Formula & Space group & System & Method & Remark & Result \\
\hline
amorphous In-Ga-Zn-O (In:Ga:Zn = 3:1:1) & - & O atom (bonded to 1 In and 3 Zn at 1.92 to 2.14 Å), quenched structure 1, no defects & r2SCAN with semicore states & such values missed their lab check; a learned potential made the glass & ¹⁷O NMR quadrupolar coupling parameter C_Q 0.92 MHz \\
O vacancy in the vicinity of the a-InGaZn$_{4}$O$_{7}$/a-HfO$_{2}$ interface & - & 4.0 Å deep in the a-InGaZn$_{4}$O$_{7}$ layer measured from interface 1, bonded to 1 In and 3 Zn & HISS & one site in one model; a metastable level in HSE06; the glass itself may hold the carrier; not converged with the cell's size; the same calculation in HSE06 missed its lab check & Fermi level above the amorphous InGaZn$_{4}$O$_{7}$ VBM at which charge states +1 and 0 have equal formation energy 2.70 eV \\
palladium silicide Pd$_{2}$Si & P$\bar{6}$2m, hexagonal & Si excess of 0.2 at.% & RPBE + transition-state theory with r2SCAN vibrations & the same calculation in r2SCAN missed its lab check on diffusion in compounds; the crystal distorts easily, so it may depend on the cell; a lower path may exist & activation energy for net-transport (non-tracer) diffusion of Pd in the basal plane at 300 °C 1.13 eV \\
W-doped 180° (010) domain wall (W on the Hf site) in the polar orthorhombic Pca2_1 phase of HfO$_{2}$ & - & Pbca-type wall (tetragonal X$_{2}$⁻ mode changes sign, polar layers in register), net charge +2, defect at fractional position (0, 0, 0) of the nonpolar parent, wall area 106 Å² per defect, wall migration by the shift-across path (O crosses the cation plane) & PBEsol on r2SCAN+rVV10 geometries & not checked against measurements & DW migration barrier, defect-free, same wall area 1.488 eV \\
a free-standing (100) film of 6 cation layers cut from tetragonal (P42/nmc) HfO2 & - & indexed on a 3.6 × 3.6 × 5.2 Å cell, bare & one-shot HSE06 on r2SCAN+rVV10 orbitals and geometries & not checked against measurements & E$_{rel}$ of the parent crystal (reference: bulk monoclinic P21/c) 155.5 meV per cation \\
wurtzite AlN & - & Ta replacing Al, charge state 0, 2 unpaired spins, defect concentration 1e20 cm⁻³ & r2SCAN + T-matrix and Boltzmann transport & this method missed its lab check; leaves out scattering by the defect's spin or reorientation & average phonon-defect scattering rate at 2 THz due to the mass difference only 6.8 ns⁻¹; average phonon-defect scattering rate at 3 THz due to the mass difference only 110 ns⁻¹; average phonon-defect scattering rate at 4 THz due to the mass difference only 560 ns⁻¹; average phonon-defect scattering rate at 6 THz due to the mass difference only 90 ns⁻¹; average phonon-defect scattering rate at 8 THz due to the mass difference only 56 ns⁻¹; average phonon-defect scattering rate at 12 THz due to the mass difference only 76 ns⁻¹ \\
a-InGaZnO$_{4}$ at a low density of 5.53 g/cm³ & - & In atom (neighbours O at 2.15, 2.20, 2.23, 2.24 and 2.27 Å; H at 1.93 Å; nearest metal In at 3.15 Å; 1.93 Å from the defect) at interstitial H (charge -1; as H on metal; nearest metals In at 1.9 Å, In at 2.0 Å, In at 3.6 Å, In at 3.7 Å and In at 3.7 Å) & DFT (r2SCAN) & such values missed their lab check, which had only other elements; a learned potential made the glass; usually not the lowest form at this charge & ¹¹⁵In NQCC (C_Q) -126 MHz; asymmetry parameter η of the electric field gradient tensor 0.60 \\
Ge-doped monoclinic ZrO$_{2}$ (P21/c) with 6.25% of cation sites substituted & - & ε$_{xx}$ = ε$_{yy}$ = +3% referred to the polar phase's (111) plane, this phase's own lowest-energy orientation, one SQS realization, Zr$_{30}$Ge$_{2}$O$_{64}$ & r2SCAN+rVV10 & not checked against measurements & shortest lattice parameter of the pseudocubic cell 4.993 angstrom; intermediate pseudocubic lattice constant 5.190 angstrom; longest pseudocubic lattice parameter 5.324 angstrom \\
vapor-phase elimination of atomic Br from CFBr$_{2}$ to give CFBr & - & - & PBE0-D3(BJ)//ωB97X-D3(BJ) & not checked against measurements & bond cleavage energy at 0 K 2.18 eV \\
H$_{2}$_i molecule in a-In-Ga-Zn-O at an In:Ga:Zn atomic ratio of 2:1:1 & - & void-adjacent site average & HISS + transition-state theory with r2SCAN prefactors & a learned potential made the glass; not checked against measurements & log10 of the lowest-barrier hop rate per second for H$_{2}$ migration, charge 0, at 100 °C -1.3; log10 of the lowest-barrier hop rate per second for H$_{2}$ migration, charge 0, at 250 °C 2.7; log10 of the lowest-barrier hop rate per second for H$_{2}$ migration, charge 0, at 400 °C 4.9 \\
the gas-phase dissociative ionization e⁻ + ZnMe2(NH3) → ZnMe(NH3)⁺ + CH3 + 2 e⁻ & - & - & ωB97M-V//ωB97X-D3(BJ) & not checked against measurements & thermodynamic energy threshold E$_{thr}$ at 0 K 8.15 eV \\
intermediate in the aqueous cleavage of the Si-F bond of Si(SiH3)3-F (a cluster model of silicon after a halogen's etch) by OH⁻ & - & 1 further explicit water, etchant at 1 mol/L, associative path; at this point: adduct & B3LYP-D4/C-PCM & - & Si–F distance to the leaving group 2.322 angstrom; interatomic distance between Si and O in the new bond 1.726 angstrom; angle between the newly bound group and the leaving group at the reaction center 177 deg \\
shorted parallel-plate capacitor made of (0001)-oriented WZ AlN and (111)-oriented, hafnium-terminated HfN electrodes & - & t$_{FE}$ = 8 cation layers, HfN (rock salt) strained to the FE, abrupt interfaces, single domain & PBEsol on r2SCAN+rVV10 geometries & not checked against measurements & normal component of the electric field within the film (negative if directed against the polarisation) 8.8 MV/cm \\
4H-SiC & P63mc & interstitial Co, 4H polytype, charge +1, spin 1, about C3v symmetry, nucleus: Si with 4 C at 1.81 to 1.98 Å and 1 Co at 2.12 Å, 2.12 Å from the atom with the most spin, mean of 3 alike & hybrid DFT (HSE06) & the isotropic part lacks core polarization & ²⁹Si isotropic hf coupling (A$_{xx}$ + A$_{yy}$ + A$_{zz}$)/3 4.36 MHz; anisotropic part b of the silicon-29 hyperfine interaction (where A∥ = a + 2b) 0.73 MHz \\
amorphous In-Ga-Zn-O (In:Ga:Zn = 1:3:6) & - & O atom (bonded to 1 Ga and 3 Zn at 1.91 to 2.07 Å), quenched structure 2, no defects & DFT (r2SCAN) & such values missed their lab check; a learned potential made the glass & ¹⁷O NMR quadrupolar coupling parameter C_Q -2.61 MHz; asymmetry parameter η of the electric field gradient tensor 0.86 \\
gas-phase formation of SiF$_{3}$N(CH$_{3}$)$_{2}$ and SiH$_{3}$F from SiF$_{4}$ and SiH$_{3}$N(CH$_{3}$)$_{2}$ via ligand exchange & - & - & CCSD(T)//ωB97X-D3(BJ) & not checked against measurements & ΔH$_{rxn}$ at 298 K -10.8 kJ mol⁻¹ \\
surface reaction Ta(CH$_{3}$O)$_{2}$(NH$_{3}$)(ads) → Ta(CH$_{3}$OH)(CH$_{3}$O)(NH$_{2}$)(ads) on N-terminated ε-TaN(10$\bar{1}$1) & - & - & rev-vdW-DF2 & this method puts whole depositions too far uphill & reaction energy with each species adsorbed separately 0.41 eV \\
wurtzite GaN & P63mc & Li on Ga's site, charge +1, spin 3/2, about Cs symmetry, nucleus: Ga with 4 N at 1.92 to 1.96 Å, 3.84 Å from the atom with the most spin, mean of 3 alike & hybrid DFT (HSE06) & a lower, rearranged state exists; the ground state is unsure; the isotropic part lacks core polarization & isotropic hf interaction constant a of ⁶⁹Ga -12.2 MHz; Ga-69 dipolar hyperfine constant A$_{dip}$ (A∥ = A$_{iso}$ + 2A_dip) 0.61 MHz \\
aqueous-phase reaction of H2O with GeH$_{2}$(GeH$_{3}$)-GeH$_{3}$ (Ge cluster model) that breaks the Ge-Ge bond & - & 3 additional explicit water molecules, pure water, direct pathway without an adduct & ωB97M-V/C-PCM//B3LYP-D4 & this method missed its lab check; rough, as its top isn't a saddle; ωB97M-V's barriers for Ge and SiGe are far above those from measured etch rates & Gibbs free energy barrier at 25 °C (largest rise from the reactants or any preceding minimum) 192.1 kJ mol⁻¹; log10(k$_{Eyring}$/s⁻¹) per bond at 25 °C in pure water -20.9 \\
gas-phase dissociation SiMe3(NCO)⁻ → SiMe3 + NCO⁻ & - & - & ωB97M-V//ωB97X-D3(BJ) & not checked against measurements; the ion is at best metastable; a dipole-bound anion wouldn't show in this basis & dissociation energy at 0 K 1.29 eV \\
[Cu(C$_{2}$H$_{3}$O$_{2}$)(H$_{2}$O)] in water & - & linear, singlet, ligand bound by 1 carboxyl O; ligand, in any protonation state: acetate & B3LYP-D4/C-PCM with no outer waters & - & Cu–O(carboxyl) bond length 1.873 angstrom; Cu–O(H2O) bond length 1.923 angstrom \\
methylated amorphous SiO$_{2}$ as a model for SiOCH, with 2.8 Si–CH$_{3}$ nm⁻² and 1.4 OH nm⁻² & - & SiH3Cl adsorbed, 1.45 nm² supercell & r2SCAN+rVV10 & not checked against measurements; one patch of a glass that a learned potential made; the slab may have a lower form & ΔE$_{ads}$ for the molecularly adsorbed state (negative = stable) -0.42 eV \\
aqueous species Sn(C$_{3}$H$_{4}$N$_{2}$)(H$_{2}$O)$_{3}$²⁺ & - & distorted seesaw, singlet, ligand bound by 1 ring N, protonated at ring N; ligand, in any protonation state: pyrazole & ωB97M-V/SMD//B3LYP-D4 with no outer waters & - & intrinsic atomic orbital (IAO) charge of the Sn atom 1.23 e; intrinsic atomic orbital charge on the pyrazole ligand 0.29 e; average H2O ligand charge (IAO) 0.16 e; max q$_{IAO}$(H) 0.447 e \\
amorphous In-Ga-Zn-O (In:Ga:Zn = 1:3:2) & - & O atom (bonded to 2 In and 1 Ga at 1.84 to 2.16 Å), quenched structure 5, no defects & HSE06 on r2SCAN geometries & such values missed their lab check; a learned potential made the glass & ¹⁷O NMR quadrupolar coupling parameter C_Q 6.06 MHz \\